Ti2MnCu (P4/mmm) by DFT-r2SCAN -> density 6.53 g/cm³, cohesive energy 4.25 eV/atom, states at Fermi level 0.89 per eV per atom
CsAgF3 (Pm-3m) by DFT-r2SCAN -> net moment 0.0 μB/atom
LaTiNbO6 (C2) by DFT-r2SCAN -> energy of formation -3.4 eV/atom
MnMoTeO6 (P21212) by r2SCAN+U+rVV10 -> density 5.19 g/cm³, energy above competing phases 21 meV/atom
Pd2ThO6 (P-31m) by DFT-HSE06 -> calculated band gap 3.0 eV
Na5Ni2O7 (C2/m) by r2SCAN+U -> density 2.91 g/cm³, energy above competing phases 211 meV/atom, states at Fermi level 0.33 per eV per atom
BHS (P213), start: r²SCAN by GW (G0W0 from r2SCAN) -> calculated band gap 5.3 eV
Y3In (Pm-3m) by DFT-r2SCAN -> net moment 0.4 μB/atom
SCl4 (P2/c) by r2SCAN+D4 -> net moment 0.0 μB/atom
KHgBr3 (P213) by DFT-r2SCAN -> volume 41 Å³/atom
CuZnFe4O8 (R3m) by DFT-r2SCAN -> density 5.42 g/cm³, energy above competing phases 48 meV/atom, cohesive energy 4.84 eV/atom, states at Fermi level 0.20 per eV per atom
Cs2CuAuBr6 (I4/mmm) by r2SCAN+rVV10 -> volume 31 Å³/atom
Sc6WO12 (R-3) by DFT-r2SCAN -> calculated band gap 3.6 eV
Tl2Pt3Se4 (Fmmm) by r2SCAN+rVV10 -> density 9.97 g/cm³, energy above competing phases 93 meV/atom, cohesive energy 4.13 eV/atom
WReF8 (Cmmm) by r2SCAN+U -> density 6.86 g/cm³, energy above competing phases 163 meV/atom
CrMnAlC (P63mc) by DFT-PBEsol -> net moment 0.5 μB/atom
TiCrAl6 (P4/mmm) by DFT-r2SCAN -> shear modulus 93 GPa, Young's modulus 217 GPa
Cs2SeO3 (P-3m1) by r2SCAN+rVV10 -> energy of formation -1.6 eV/atom
Sr2MnSbO6 (I4/m) by r2SCAN+U -> net moment 0.4 μB/atom
NaLiGeF6 (R3), element: Li by r2SCANh -> mean binding energy of the Li 8.10 eV per atom, mean voltage for removing all the Li 8.10 V, swelling with the Li, against the emptied crystal 2.4 %, calculated band gap with all the Li removed 0.00 eV
Mn5B3 (I4/mcm) by DFT-PBE -> largest atomic moment 1.44 μB, magnetisation 1.14 T, size of the spin polarisation at Fermi level 29 %, lead of parallel spins over the best other order 34 meV per magnetic atom
TcO(SeO3) (C2/m) by r2SCAN+rVV10 -> volume 12 Å³/atom
CrTaV2O6 (R3) by r2SCAN+U -> net moment 0.0 μB/atom
VCrSi4 (P4/mmm) by DFT-r2SCAN -> net moment 0.0 μB/atom